slab model of the orthorhombic Pca21 ZrO2 (100) surface (free-standing, 2 cation layers), c as the polar axis, uptake of 2 H2O per surface in a 26 Å² cell by HSE06 on r2SCAN+rVV10 geometries (remark: this method missed its lab check; sensitive to the arrangement of H; the k-mesh can miss a band edge) → average bulk-referenced IP of the two surfaces 6.88 eV
slab model of the orthorhombic Pca21 HfO2 (111) surface (free-standing, 5 cation layers), polar axis [001], O → N on the + face and O → F on the − face, 1 each per 45 Å² by one-shot HSE06 on r2SCAN+rVV10 orbitals and geometries (remark: not checked against measurements; the k-mesh can miss a band edge) → ionisation energy E_I on the P+ side 7.19 eV, ionisation potential at the negatively polarised face 7.57 eV, electron affinity χ of the positively poled surface 1.73 eV, electron affinity (EA) on the face with negative polarisation charge 2.10 eV, theoretical band-gap energy (counting any surface states) 5.46 eV